Computed values

Calculations on intermetallic Ta3Ru2Pt [Cmmm, #65] with r²SCAN yield an interband imaginary permittivity ε″ at 3 eV of 22 and an interband imaginary permittivity ε″ at 5 eV of 13. Calculations on intermetallic Sc12Pd6Bi [Im-3, #204] with r²SCAN yield an absorption cross section per unit volume of a small sphere in water from 400 to 700 nm of 20 μm²/μm³ and an absorption cross section per unit volume of a small sphere in water from 700 to 1350 nm of 5.3 μm²/μm³. With r²SCAN, we obtain for TiMnRhPt [F-43m] a ħω_p of 4.38 eV, an rms Fermi velocity ⟨v_F²⟩^(1/2) of 3.88 ×10⁵ m/s, a resistivity–mean free path product (ρλ) of 10.7 ×10⁻¹⁶ Ω m² and a spin polarisation of the current of 14 %. Calculations on intermetallic Ca4PtZn [C2/c, #15] with r²SCAN yield a N(EF) including spin-orbit coupling of 0.65 per eV per atom and a cohesive energy with SOC of 2.93 eV atom⁻¹. With HSE06, we obtain for Ag3Te2 (silver telluride) [P-42_1m, #113] a calculated energy band gap of 0.00 eV. With r2SCAN+U, we obtain for SrUCl6 (strontium uranium chloride) [R-3, #148] an average volume per atom of 31.8 A^3/atom. With r²SCAN, we obtain for intermetallic ScAg3Zn4 [P4/mmm, #123] a worst-axis resistivity scaling figure of merit ρ0 × λ of 14.4 ×10⁻¹⁶ Ω m². With r²SCAN, we obtain for AgBi6O4(AsO4)4 [P-1] a linear pressure coefficient of Eg of -10.7 meV/GPa, a calculated band gap volume deformation potential of 0.63 eV and a bulk modulus of 58.9 GPa. Calculations on Ba2Pt6GaSb (barium platinum gallium antimonide) [C2/m, #12] with r²SCAN yield an optical reflectivity R at 450 nm of 53 %, an optical reflectivity R at 550 nm of 54 %, an optical reflectivity R at 633 nm of 52 % and an optical reflectivity R at 650 nm of 52 %. With r²SCAN, we obtain for Ba2RhPtGa6 [R-3m] an interband imaginary permittivity ε″ at 3 eV of 13 and an interband imaginary permittivity ε″ at 5 eV of 5.9. With r2SCAN+rVV10, we obtain for MgZn2Br6 (magnesium zinc bromide) [C2/c, #15] a heat of formation of -1.21 eV atom⁻¹. With r2SCAN+rVV10, we obtain for Rb4Ce3BiS8 (rubidium cerium bismuth sulfide) [R-3m, #166] a nearest-neighbour Bi–S distance of 2.86 Å, a nearest-neighbour Ce–S distance of 2.87 Å and a nearest-neighbour Rb–S distance of 3.33 Å.